DFT results

Formula	Space group	observed	Functional	Result
ZrAl3-type Pd3In	I4/mmm, #139	-	DFT-r2SCAN	D_calc 11.28 g/cm3; decomposition energy ΔE_d (compound minus competing phases) -23 meV/atom; cohesive energy 4.18 eV atom⁻¹; DOS(E_F) 0.19 per eV per atom
tetragonal ScNb4C5	I4/mmm, #139	-	DFT-r2SCAN	D_calc 6.94 g/cm3; cohesive energy 7.46 eV atom⁻¹; DOS(E_F) 0.308 per eV per atom
orthorhombic YbIn2Te4	Cccm, #66	YbIn2Te4 (hexagonal): density 6.6 g/cm³ (directly measured density)	r2SCAN+rVV10	D_calc 6.53 g/cm3; cohesive energy 3.29 eV atom⁻¹; DOS(E_F) 0.54 per eV per atom
hexagonal Pd6SiTe2	P-62m, #189	-	DFT-PBE	D_calc 9.70 g/cm3; decomposition energy ΔE_d (compound minus competing phases) 25 meV/atom; cohesive energy 3.94 eV atom⁻¹; DOS(E_F) 0.32 per eV per atom